We ran HSE on a W–Lu defect pair (W_Hf–Lu_Hf) in monoclinic HfO2 (ground-state structure at each charge state q) (remark: not checked against measurements) and found that its ε(0/-) − E_v is 3.71 eV, its pressure coefficient of the (0/-1) charge transition level with respect to the valence band edge is 14 meV/GPa and its d[E_C − ε(0/-1)]/dP is -14 meV/GPa.